Calculated properties

HSE12s run on Li2NiO2(0001) surface [P-3m1, trigonal], 9.9 Å film finished: electron affinity = 0.93 eV
PBEsol run on Ga2NP(110) surface [Pmc2_1, orthorhombic], 6.1 Å film finished: electron affinity = 3.78 eV
LDA run on ScAgP2Se6 [P-31c], sheet, 3 layers (remark: doubtful: the cell may not be fully relaxed) finished: electron affinity = 4.17 eV
r2SCAN run on K2UO4(001) surface [I4/mmm, tetragonal], 6.6 Å film finished: electron affinity = 1.87 eV
LDA+U run on DyAgTe2(001) surface [P-42_1m, tetragonal], 4.7 Å film finished: electron affinity = 4.40 eV
HSE06 run on ordered In0.25Ga0.75Se0.75S0.25, neutral V_Se center (next to 1 Ga and 2 In) in a sheet, 32-atom cell (remark: doubtful) finished: electron affinity = 4.08 eV
PBEsol run on RbKSe5 [Cm], (010) surface, 12.6 Å film finished: electron affinity = 3.71 eV
rVV10 run on MgAu2F8 [C2/m, monoclinic], 2D slab, 1 layer finished: electron affinity = 6.49 eV
LDA run on Ba2CdSb2 [Cmc21], (100) surface, 7.3 Å film finished: electron affinity = 3.43 eV
HSE06 run on KCd2F5(100) surface [Immm, orthorhombic], 8.7 Å film finished: electron affinity = 2.83 eV
LDA run on CaHI, Sr_Ca center in a sheet, 25% Sr finished: electron affinity = 2.94 eV
GAM run on ScNbO4(010) surface [C2/c, monoclinic], 10.5 Å film (remark: doubtful: the cells may differ in a second way, such as a distortion that only some of them made, so their differences needn't come from the stated change) finished: electron affinity = 3.04 eV
HSE03 run on Ag2ZnGeS4 [Pmn21], (010) surface, 13.9 Å film finished: electron affinity = 3.87 eV
MS0 run on MgCd2Se3(10-10) surface [P-3m1, trigonal], 10.3 Å film (remark: doubtful: this method may have relaxed the cell to another structure than the given one) finished: electron affinity = 4.06 eV
vdW-DF run on Mg2MnCl6, neutral V_Cl center (next to 1 Mg and 2 Mn) in a sheet, 27-atom cell (remark: doubtful) finished: electron affinity = 4.06 eV
HISS run on Tl2MnSiSe4(100) surface [I-42m, tetragonal], 7.9 Å film (remark: not the ground state) finished: electron affinity = 4.94 eV
r²SCAN+D3(BJ) run on Cu2GeO3(010) surface [Cc, monoclinic], 5.3 Å film finished: electron affinity = 4.83 eV
HSE06 run on ordered Si0.5Ge0.5(100) surface [C2, monoclinic], 12.3 Å film, hydrogen-capped finished: electron affinity = 3.35 eV
HSE06+D3(BJ) run on HfTiSnS6 [Cm, monoclinic], 2D slab, 3 layers (remark: doubtful) finished: electron affinity = 5.60 eV
PBEsol run on ZrSnTe4(110) surface [Imma, orthorhombic], 11.2 Å film finished: electron affinity = 5.10 eV
r²SCAN+D3(BJ) run on Ag2SnS2Se(100) surface [Cmc2_1, orthorhombic], 12.2 Å film finished: electron affinity = 4.39 eV
r2SCAN run on YBiO3(0001) surface [R-3, rhombohedral], 19.7 Å film finished: electron affinity = 3.54 eV
LDA run on ordered W0.5Mo0.5STe [Pm, monoclinic], 2D slab, 1 layer finished: electron affinity = 3.90 eV
HSE12s run on ordered InTe0.5Se0.5, neutral Te_Se center in a sheet, 36-atom cell (remark: doubtful) finished: electron affinity = 4.18 eV